Computed values

ZnPtLa2 in P4/mmm, tetragonal | PBE | mass density 8.708 g/cm^3 | average nearest-neighbour interatomic distance 3.193 Å | cell length a 3.745 Å | cell length c 7.319 Å | ⟨d_NN⟩ (Pt site, 8-fold coordination) 3.167 Å